BaSr4InAl5 (space group P-6m2) by optB86b-vdW => DOS within ~0.4 eV of EF 0.604 states/eV per atom
Zn₂Sr (space group P6₃/mmc) by HSE12s => DOS within ~0.4 eV of EF 0.445 states/eV per atom
La6Rh2CoAu (space group R3), Pd substituting for Rh (next to 1 Au and 6 La), 1 in 8 by TM => DOS within ~0.4 eV of EF 0.900 states/eV per atom
Pd₄MgAs₂ (space group P1) by MS-PBEl => DOS within ~0.4 eV of EF 0.390 states/eV per atom
plutonium ditelluride (PuTe₂) (space group P4/nmm), neutral plutonium vacancy, calculated in a cell of 24 atoms by rVV10 => DOS within ~0.4 eV of EF 1.591 states/eV per atom, spin polarisation in the vicinity of the Fermi level 83.87 %, total magnetic moment per cell 34.11 μB, maximum local spin moment 4.912 μB
jacobsite (manganese ferrite) by SCAN+rVV10 => DOS within ~0.4 eV of EF 0.443 states/eV per atom, spin polarisation in the vicinity of the Fermi level 28.64 %, maximum local spin moment 4.478 μB; vs measured: ordered moment = 4.6 μB (spinel, for Mn, 4.2 K, tetrahedral A site, neutron diffraction)
Al₃Y₅C₄ (space group P4/mbm), phosphorus incorporated on the carbon sublattice (next to 1 Al), 1 of 16 replaced by HISS => DOS within ~0.4 eV of EF 0.212 states/eV per atom
Sn₂Sc₆N (space group Fm-3m) by WC => DOS within ~0.4 eV of EF 1.086 states/eV per atom
W₄C₃ (space group I4/mmm), phosphorus incorporated on the carbon sublattice (site 2 of 2), 1 of 15 replaced by r2SCAN+SOC => DOS within ~0.4 eV of EF 0.411 states/eV per atom
CuUCsSe₃ (space group Cmcm), neutral copper-on-uranium antisite, calculated in a cell of 36 atoms by DFT-r2SCAN => DOS within ~0.4 eV of EF 0.286 states/eV per atom, spin polarisation in the vicinity of the Fermi level 91.90 %, total magnetic moment per cell 7 μB, maximum local spin moment 1.927 μB
Ni₂PtFe₆ (space group C2/m), aluminum incorporated on the platinum sublattice, 1 of 4 replaced by DFT-PBEsol (remark: doubtful: the cells may differ in a second way, such as a distortion that only some of them made, so their differences needn't come from the stated change) => DOS within ~0.4 eV of EF 0.947 states/eV per atom, spin polarisation in the vicinity of the Fermi level -29.58 %, total magnetic moment per cell 66.27 μB, maximum local spin moment 2.614 μB
RhIrLa₂P₂O₂ (space group P-4m2) by optB88-vdW => DOS within ~0.4 eV of EF 0.454 states/eV per atom
Zr₃MgC₂ (space group P6₃/mmc), neutral zirconium self-interstitial, calculated in a cell of 36 atoms by r2SCAN+D3(BJ) => DOS within ~0.4 eV of EF 0.442 states/eV per atom
Cr3Si-type RhNb₃ by r2SCAN+SOC => DOS within ~0.4 eV of EF 0.818 states/eV per atom
ordered Ta₀.₇₅Nb₀.₂₅Co₃ (space group P-6m2), neutral tantalum-on-cobalt antisite (next to 8 Co, 1 Nb and 3 Ta), calculated in a cell of 48 atoms by DFT-PBEsol => DOS within ~0.4 eV of EF 1.015 states/eV per atom
Pt₃CoFe₂ (space group P4/mmm), nickel incorporated on the iron sublattice (site 2 of 2), 12.5% Ni-doped by DFT-PBEsol => DOS within ~0.4 eV of EF 0.958 states/eV per atom, spin polarisation in the vicinity of the Fermi level -43.60 %, total magnetic moment per cell 32.82 μB, maximum local spin moment 3.130 μB